When the aqueous cleavage of the Ge-O bond of Ge(OH)-OGeOH (a cluster model of GeO) by acid hydrolysis with H3O⁺ (3 further explicit waters, etchant at 1 mol/L, associative path) is calculated with ωB97M-V/SMD//B3LYP-D4 (remark: this method missed its lab check), the gas-phase electronic energy component of the Gibbs free energy of activation at 25 °C is -102.1 kJ/mol, the contribution of implicit solvation to the free energy of activation at 25 °C is 59.3 kJ/mol, the ZPE contribution to ΔG‡ at 25 °C is 10.9 kJ/mol, the thermal enthalpy contribution to ΔG‡ at 25 °C is -5.2 kJ/mol and the entropic barrier −TΔS‡ at 25 °C is 66.5 kJ/mol.
We ran ωB97M-V/SMD//B3LYP-D4 on the tin-oxo resist model compound Sn(OH)3-OSn(OH)2CH3 undergoing Sn–O cleavage by HCl in aqueous medium (route starting with metal binding of the new group, in 1 M pre-associated etchant with 3 extra explicit solvent waters) (remark: this method missed its lab check; the metal has fewer neighbors than in many solids, so may react far more easily than its film; the metal may hold too few waters; ωB97M-V's barriers on metals are below measured ones; forms with a further bridge, which can be much lower, were left out) and found that its gas-phase electronic energy component of the Gibbs free energy of activation at 25 °C is -1.0 kJ/mol, its contribution of implicit solvation to the free energy of activation at 25 °C is 30.7 kJ/mol, its ZPE contribution to ΔG‡ at 25 °C is 1.9 kJ/mol, its thermal enthalpy contribution to ΔG‡ at 25 °C is -4.6 kJ/mol and its entropic barrier −TΔS‡ at 25 °C is 8.4 kJ/mol.
We ran ωB97M-V/SMD//B3LYP-D4 on the aqueous Ga(OH)2(H2O)-AsH2 + HF reaction (Ga–As cleavage, GaAs cluster model) (no explicit water beyond the model, etchant concentration 1 mol·L⁻¹, initial binding of the new group at the metal) (remark: this method missed its lab check; the metal has fewer neighbors than in many solids, so may react far more easily than its film; the metal may hold too few waters; ωB97M-V's barriers on metals are below measured ones) and found that its gas-phase electronic energy component of the Gibbs free energy of activation at 25 °C is 134.0 kJ/mol, its contribution of implicit solvation to the free energy of activation at 25 °C is -32.4 kJ/mol, its ZPE contribution to ΔG‡ at 25 °C is -15.2 kJ/mol, its thermal enthalpy contribution to ΔG‡ at 25 °C is -1.5 kJ/mol and its entropic barrier −TΔS‡ at 25 °C is 3.4 kJ/mol.
We ran ωB97M-V/SMD//B3LYP-D4 on the aqueous cleavage of the Si-Si bond of Si(OH)3-Si(SiH3)(GeH3)2 (a cluster model of SiGe) by F⁻ (3 further explicit waters, etchant at 1 mol/L, associative path) (remark: this method missed its lab check) and found that its gas-phase electronic energy component of the Gibbs free energy of activation at 25 °C is -135.7 kJ/mol, its contribution of implicit solvation to the free energy of activation at 25 °C is 86.8 kJ/mol, its ZPE contribution to ΔG‡ at 25 °C is 18.7 kJ/mol, its thermal enthalpy contribution to ΔG‡ at 25 °C is -6.5 kJ/mol and its entropic barrier −TΔS‡ at 25 °C is 73.1 kJ/mol.
When the aqueous Si(SiH3)3-H + OH⁻ reaction (Si-H cleavage, Si cluster model) (1 M etchant, no further explicit water, associative path) is calculated with ωB97M-V/SMD//B3LYP-D4 (remark: this method missed its lab check; with so few waters the barrier may be far off), the gas-phase electronic energy component of the Gibbs free energy of activation at 25 °C is 71.2 kJ/mol, the contribution of implicit solvation to the free energy of activation at 25 °C is -19.1 kJ/mol, the ZPE contribution to ΔG‡ at 25 °C is -7.8 kJ/mol, the thermal enthalpy contribution to ΔG‡ at 25 °C is -1.8 kJ/mol and the entropic barrier −TΔS‡ at 25 °C is 3.5 kJ/mol.
We ran ωB97M-V/SMD//B3LYP-D4 on the cleavage of the Si–N bond by aqueous F⁻ in the SiF3-NHSi(CH3)3 cluster model of SiCN (plus 3 explicit H2O, etchant conc. 1 M, proceeding associatively) (remark: this method missed its lab check; ωB97M-V's Si-N barriers are far below those from measured etch rates) and found that its gas-phase electronic energy component of the Gibbs free energy of activation at 25 °C is 52.0 kJ/mol, its contribution of implicit solvation to the free energy of activation at 25 °C is -9.4 kJ/mol, its ZPE contribution to ΔG‡ at 25 °C is -6.0 kJ/mol, its thermal enthalpy contribution to ΔG‡ at 25 °C is -6.7 kJ/mol and its entropic barrier −TΔS‡ at 25 °C is 15.7 kJ/mol.
We ran ωB97M-V/SMD//B3LYP-D4 on the oxidative attack of aqueous HO2⁻ on the Ge–Si bond of the Ge(OH)3–SiH3 cluster model of SiGe (with 3 extra water molecules treated explicitly, 1 mol L⁻¹ etchant, oxidation via a multistep mechanism) (remark: this method missed its lab check; ωB97M-V's barriers for Ge and SiGe are far above those from measured etch rates) and found that its gas-phase electronic energy component of the Gibbs free energy of activation at 25 °C is 114.7 kJ/mol, its contribution of implicit solvation to the free energy of activation at 25 °C is -28.4 kJ/mol, its ZPE contribution to ΔG‡ at 25 °C is -6.5 kJ/mol, its thermal enthalpy contribution to ΔG‡ at 25 °C is 1.4 kJ/mol and its entropic barrier −TΔS‡ at 25 °C is -2.0 kJ/mol.
We ran ωB97M-V/SMD//B3LYP-D4 on hydrolytic cleavage of the germanium–silicon bond of the SiGe model compound Ge(SiH3)(OH)2-SiH3 by H2O in an aqueous medium (adduct-free direct route in pure H₂O, 6 explicit waters in addition to the reactants) (remark: this method missed its lab check; ωB97M-V's barriers for Ge and SiGe are far above those from measured etch rates) and found that its gas-phase electronic energy component of the Gibbs free energy of activation at 25 °C is 96.6 kJ/mol, its contribution of implicit solvation to the free energy of activation at 25 °C is -4.4 kJ/mol, its ZPE contribution to ΔG‡ at 25 °C is 5.1 kJ/mol, its thermal enthalpy contribution to ΔG‡ at 25 °C is -5.0 kJ/mol and its entropic barrier −TΔS‡ at 25 °C is 59.1 kJ/mol.
When the aqueous oxidation of the Si-Si bond of Si(OH)3-Si(SiH3)3 (a cluster model of silicon) by HO2⁻ (3 further explicit waters, etchant at 1 mol/L, multistep oxidation) is calculated with ωB97M-V/SMD//B3LYP-D4 (remark: this method missed its lab check), the gas-phase electronic energy component of the Gibbs free energy of activation at 25 °C is 22.5 kJ/mol, the contribution of implicit solvation to the free energy of activation at 25 °C is 10.2 kJ/mol, the ZPE contribution to ΔG‡ at 25 °C is 1.0 kJ/mol, the thermal enthalpy contribution to ΔG‡ at 25 °C is -4.1 kJ/mol and the entropic barrier −TΔS‡ at 25 °C is 10.9 kJ/mol.
When the aqueous cleavage of the Si-Ge bond of Si(OH)2-Ge on an edge of a ten-atom cage cut from silicon and capped with H, as on a (100) face, with Si elsewhere (a cluster model of SiGe) by OH⁻ (3 further explicit waters, etchant at 1 mol/L, associative path) is calculated with ωB97M-V/SMD//B3LYP-D4 (remark: this method missed its lab check; ωB97M-V's barriers for Ge and SiGe are far above those from measured etch rates), the gas-phase electronic energy component of the Gibbs free energy of activation at 25 °C is 24.2 kJ/mol, the contribution of implicit solvation to the free energy of activation at 25 °C is 28.5 kJ/mol, the ZPE contribution to ΔG‡ at 25 °C is 0.2 kJ/mol, the thermal enthalpy contribution to ΔG‡ at 25 °C is -5.2 kJ/mol and the entropic barrier −TΔS‡ at 25 °C is 12.7 kJ/mol.
We ran ωB97M-V/SMD//B3LYP-D4 on the aqueous cleavage of the Si-Si bond of SiH(OSiH3)2-SiH3 (a cluster model of silicon's native oxide) by acid hydrolysis with H3O⁺ (direct reaction in 1 M etchant without forming an adduct, 3 extra explicit solvent waters) (remark: this method missed its lab check; probably too high, as the hydronium must stay beside the bond) and found that its gas-phase electronic energy component of the Gibbs free energy of activation at 25 °C is 134.7 kJ/mol, its contribution of implicit solvation to the free energy of activation at 25 °C is -42.7 kJ/mol, its ZPE contribution to ΔG‡ at 25 °C is 3.9 kJ/mol, its thermal enthalpy contribution to ΔG‡ at 25 °C is -5.7 kJ/mol and its entropic barrier −TΔS‡ at 25 °C is 68.6 kJ/mol.
We ran ωB97M-V/SMD//B3LYP-D4 on the aqueous cleavage of the Si-O bond of Si(CH=CH2)(CH3)2-OSiH3 (a cluster model of a silylated oxide or low-k film) by H3PO4 (direct reaction in 1 M etchant without forming an adduct, 3 extra explicit solvent waters) (remark: this method missed its lab check) and found that its gas-phase electronic energy component of the Gibbs free energy of activation at 25 °C is -18.6 kJ/mol, its contribution of implicit solvation to the free energy of activation at 25 °C is 58.0 kJ/mol, its ZPE contribution to ΔG‡ at 25 °C is 0.6 kJ/mol, its thermal enthalpy contribution to ΔG‡ at 25 °C is -1.3 kJ/mol and its entropic barrier −TΔS‡ at 25 °C is 57.9 kJ/mol.
We ran ωB97M-V/SMD//B3LYP-D4 on the aqueous cleavage of the Si-P bond of SiF3-PH2 (a cluster model of phosphorus-doped silicon) by F⁻ (plus 3 explicit H2O, etchant conc. 1 M, proceeding associatively) (remark: this method missed its lab check) and found that its gas-phase electronic energy component of the Gibbs free energy of activation at 25 °C is 164.1 kJ/mol, its contribution of implicit solvation to the free energy of activation at 25 °C is -106.4 kJ/mol, its ZPE contribution to ΔG‡ at 25 °C is -8.1 kJ/mol, its thermal enthalpy contribution to ΔG‡ at 25 °C is -7.8 kJ/mol and its entropic barrier −TΔS‡ at 25 °C is 17.4 kJ/mol.
We ran ωB97M-V/SMD//B3LYP-D4 on the aqueous cleavage of the Ge-Ge bond of GeH3-GeH3 (a cluster model of germanium) by HF2⁻ with NH4⁺ (3 extra explicit H2O, [preassociated etchant] = 1 M, direct route, no adduct) (remark: this method missed its lab check; ωB97M-V's barriers for Ge and SiGe are far above those from measured etch rates) and found that its gas-phase electronic energy component of the Gibbs free energy of activation at 25 °C is 181.3 kJ/mol, its contribution of implicit solvation to the free energy of activation at 25 °C is -70.9 kJ/mol, its ZPE contribution to ΔG‡ at 25 °C is -7.8 kJ/mol, its thermal enthalpy contribution to ΔG‡ at 25 °C is 4.7 kJ/mol and its entropic barrier −TΔS‡ at 25 °C is 38.7 kJ/mol.
We ran ωB97M-V/SMD//B3LYP-D4 on Si–O bond scission in Si(CH3)F2–OSiH3 (low-k SiCOH cluster model) by HF together with H3O⁺ in water (3 extra explicit H2O, [preassociated etchant] = 1 M, associative mechanism) (remark: this method missed its lab check) and found that its gas-phase electronic energy component of the Gibbs free energy of activation at 25 °C is -17.0 kJ/mol, its contribution of implicit solvation to the free energy of activation at 25 °C is 10.3 kJ/mol, its ZPE contribution to ΔG‡ at 25 °C is 12.3 kJ/mol, its thermal enthalpy contribution to ΔG‡ at 25 °C is -1.2 kJ/mol and its entropic barrier −TΔS‡ at 25 °C is 58.8 kJ/mol.
When the aqueous cleavage of the Si-H bond of SiH2(SiH3)-H (a cluster model of silicon) by NH2O⁻ (3 further explicit waters, etchant at 1 mol/L, associative path) is calculated with ωB97M-V/SMD//B3LYP-D4 (remark: this method missed its lab check), the gas-phase electronic energy component of the Gibbs free energy of activation at 25 °C is -5.6 kJ/mol, the contribution of implicit solvation to the free energy of activation at 25 °C is 24.4 kJ/mol, the ZPE contribution to ΔG‡ at 25 °C is -0.5 kJ/mol, the thermal enthalpy contribution to ΔG‡ at 25 °C is -0.5 kJ/mol and the entropic barrier −TΔS‡ at 25 °C is 49.4 kJ/mol.